Calculated properties

Ge7Si3 (R3m), at 0.5 GPa by DFT (LDA) => cell volume per atom 20.9 Å3/atom
LuScMn2O6 (P-3m1, #164) by PET-OMat-S (machine-learned potential) => cell volume per atom 11.9 Å3/atom